Calculations on a surface Zn atom (bonded to 4 O; 1.3 Å below the adsorbate-free surface's top heavy atom; one of 2 alike) beside intact adsorbed BF3 on hydroxyl-terminated wurtzite ZnO(0001) with bridging OH at a surface density of 5.6 nm⁻² (coverage 0.92 × 10¹⁴ cm⁻²) with r2SCAN on r2SCAN+rVV10 geometries (remark: the slab has an unscreened polarization field; a bond of the surface opens) yield a ground-state QTAIM charge of Zn of 1.30 e, a Zn Bader charge (core-hole state, incl. hole charge) of 1.88 e and an initial-state Zn 2p3/2 CLS range over like atoms (max − min) of 0.23 eV. Calculations on palladium monosilicide [Pnma] (MnP structure with b < a < c, sheared on the (101) plane in the [010] direction, remaining stresses relaxed to zero) with DFT (r2SCAN) yield a lowest Γ-point optical mode frequency at a shear strain of 14% (imaginary frequencies given as negative) of 1.68 THz. Calculations on CH2NH2* → CH2* + NH2* on the Sc/Si-terminated ScSi(010) surface (lattice parameters c < a < b) with harmonic transition-state theory on rev-vdW-DF2 (remark: this method missed its lab check on barriers) yield a 200 °C forward rate constant, log10(k/s⁻¹) of 1.7, a 300 °C forward rate constant, log10(k/s⁻¹) of 3.9, a 400 °C forward rate constant, log10(k/s⁻¹) of 5.4 and a log10(k_rev/s⁻¹) at 300 °C, per site at unit coverages of -2.5. Calculations on F on O's site next to Ga on In's site in bixbyite In2O3 [Ia-3] (in its lowest form at each charge) with DD-r2SCAN (remark: not checked against measurements) yield a relaxation volume for q = +1, EF at the VBM of -6.2 Å^3, an Ω_rel for q = +1 with EF at the conduction-band minimum of -0.5 Å^3, a lowest (most negative or least positive) strain derivative of the formation energy among defect orientations, (001) biaxial tension, charge state +1, Fermi level at the valence band maximum of 61 meV/%, a largest (most positive) strain derivative of the formation energy among defect orientations, (001) biaxial tension, charge state +1, Fermi level at the valence band maximum of 79 meV/%, a strain derivative of the defect formation energy for uniaxial stress along [110] (tensile strain positive), charge state +1, EF at the VBM, minimum over defect orientations of 16 meV/% and a formation energy change per unit tensile strain under [110] uniaxial stress, highest value over orientations, q = +1, EF at the valence band maximum of 34 meV/%. Calculations on an iridium-on-aluminum substitution (Ir_Al) in indium aluminum phosphide InAl3P4 [P-43m] (chemically ordered alloy, elemental reservoirs (Δμi = 0 for all species)) with rev-vdW-DF2 with HSE06 band edges (remark: not checked against measurements) yield a formation energy ΔEf with the Fermi level at the center of the bandgap of 2.54 eV and a ground-state defect charge for EF − EV = Eg/2 of 0.00 e. With r2SCAN+rVV10, we obtain for the etch step (*N)ZrF3 + HCl(g) → *NH + ZrClF3(g) (HCl breaking the last Zr-N back bond; once the site has reacted with 2 HF; Zr in place of the reacting Si atom; the site also has a dative bond to *NH2) on (0001)-oriented β-Si3N4 covered by NH2 and NH species at respective areal densities of 6.0 and 6.0 per nm² (cell area 1.50 nm²) a change in zero-point energy from isolated reactants to isolated products of 0.09 eV. With DD-PBE0, we obtain for amorphous indium silicon oxide (In:Si = 5:1 in atomic ratio) with interstitial hydrogen (remark: a learned potential made the glass; leaves out levels buried in the valence band) a σ of the occupied KS level of H over sites, charge -1 of 0.24 eV. Calculations on a Zn vacancy with added H near the interface of amorphous Al2O3 on ZnO(11-20) (2.3 Å into the ZnO from interface 1) with HISS (remark: one site in one model; the defect moves or rebonds away from this site; not checked against measurements) yield a detachment energy of hydrogen as a free atom, with the charge state staying at +2 of 4.94 eV and a hydrogen binding energy referenced to the free atom (Fermi energy at the ZnO valence-band maximum, positive if favourable) of 5.17 eV.